Simulation summary

Q: What does PET-OMat-S (machine-learned potential) give for SrMn2O4 [C2/c, monoclinic]?
A: The volume is 13.3 A^3/atom.

Task: estimate the DFT (PBEsol) result for ordered Ga0.5Al0.5Bi [P3m1, trigonal].
Answer: volume 31.8 A^3/atom

Task: estimate the DFT-LDA result for YGa2AlN4 [P2/m, monoclinic].
Answer: volume 10.3 A^3/atom

Task: estimate the DFT (PBEsol) result for Pd2Au3In2Si3 [P2/m, monoclinic].
Answer: volume 17.5 A^3/atom